First-principles data

Q: What does r²SCAN+rVV10 give for an isolated slab with 8 metal-atom layers built from bulk ferroelectric Pca21 HfO2 in the (011) orientation (P ∥ c, 2 H2O(ads) per face, 37 Å² cell) (remark: not checked against measurements; sensitive to the arrangement of H)?
A: The vacuum level step across the film (positive-polarization side minus negative-polarization side) is -2.43 eV.

Task: estimate the LDA on r²SCAN+rVV10 geometries result for an isolated slab with 6 metal-atom layers built from bulk ferroelectric Pca21 ZrO2 in the (001) orientation (polar axis ∥ c, HF coverage of 1 per 27 Å² cell on each face, face signs from as-cut P) (remark: not checked against measurements; the film left that phase as it relaxed, and what it became depends on the search; sensitive to the arrangement of H).
Answer: vacuum level step across the film (positive-polarization side minus negative-polarization side) -0.19 eV

Task: estimate the LDA on r²SCAN+rVV10 geometries result for an isolated slab with 6 metal-atom layers built from bulk ferroelectric Pca21 Hf0.5Zr0.5O2 in the (001) orientation (Ps along c, interleaved Hf and Zr atomic layers, H⁺(ads) on the negative surface and OH⁻(ads) on the positive, 1 each per 26 Å² cell) (remark: not checked against measurements; sensitive to the arrangement of H).
Answer: vacuum level step across the film (positive-polarization side minus negative-polarization side) 0.15 eV